With r²SCAN on r²SCAN+rVV10 geometries, we obtain for a surface Al atom (bonded to 3 O, and to Cl of the adsorbate; 0.2 Å below the adsorbate-free surface's top heavy atom) beside reacted HfCl4 (split into Cl3Hf (on Al and O) and Cl (on Al)) on bare amorphous Al2O3 (coverage 0.90 per nm²) (remark: one small patch, and a learned potential made the glass; other products may be lower) a Bader charge of Al (ground state) of 2.46 e and a Bader charge of Al (with the core hole, counting its charge) of 2.86 e.